First-principles data

## ordered InTe0.5Se0.5 (space group P3m1)
rev-vdW-DF2 results
remark: without LO-TO splitting
highest phonon wavenumber at q = 0 (without LO–TO splitting): 203 cm-1

## TiCu3 (space group Pm-3m)
HISS results
remark: doubtful; without LO-TO splitting
highest phonon wavenumber at q = 0 (without LO–TO splitting): 243 cm-1

## AlW7 (space group P4/mmm)
TPSS results
calculated bandgap: 0.00 eV

## CaSF (space group C2/m)
hybrid DFT (HSE06) results
conduction-band effective mass: 0.78 mₑ